First-principles data

Compound, Space group, Case, Functional, Remark, ε∞ (isotropic average), Static refractive index n(0) averaged over directions, experimental value
BaAg2HfSe4, I222, -, PBEsol, doubtful, 8.334, 2.887, -
NaIn4I5, R-3m, -, PBEsol, doubtful, 7.141, 2.672, -
RbMgSb, P4/nmm, -, PBEsol, doubtful, 7.840, 2.800, -
InScAl2N4, P3m1, on the lattice of InGaAl2N4, AK13, -, 5.088, 2.256, -
MgZn3SeTe3, P3m1, -, AK13, -, 5.908, 2.431, -
In2CS, I-42d, -, PBEsol, doubtful, 9.382, 3.063, -
wurtzite cadmium sulfide, -, "(10-10) in-plane biaxial strain of +2%, no out-of-plane cell relaxation", PBEsol, doubtful, 6.395, 2.529, "unstrained CdS (P63mc): electronic permittivity = 5.2; unstrained CdS (wurtzite, P63mc): refractive index = 2.529"
TlLiHgTe2, I-4m2, -, PBEsol, doubtful, 14.13, 3.759, -
Ag3VSSe3, R3m, -, PBEsol, doubtful, 6.928, 2.632, -
rhombohedral KNbO3, R3m, +2% biaxial strain in the (10-10) plane, LDA, -, 5.244, 2.290, "unstrained KNbO3 (Amm2): electronic permittivity = 4.69; unstrained KNbO3 (amorphous): refractive index = 2.119 (barrier layer amorphised by He ion implantation, waveguide mode profiling)"
BeHgGeSe4, I-4, -, PBEsol, doubtful, 10.02, 3.165, -
Al6AsSb5, Pmm2, -, PBEsol, doubtful, 11.89, 3.449, -
Ag2SiSe3, Cmc21, -, PBEsol, doubtful, 9.901, 3.147, -
beta-gallium nitride, -, "ε_[110] = -2.4%, uniaxial", LDA, -, 5.887, 2.426, "unstrained GaN (zinc blende, F-43m): electronic permittivity = 5.35 (single crystal, 300 K); unstrained GaN (zincblende, F-43m): refractive index = 2.3 (at 1550 nm)"
CsTaI6, C2/m, -, PBEsol, doubtful, 6.050, 2.460, -
B4P3As, I-42m, -, PBEsol, doubtful, 9.556, 3.091, -